First-principles data

CoRu3 (P-6m2), (0001) surface by DFT-r2SCAN → surface energy 2.40 J/m²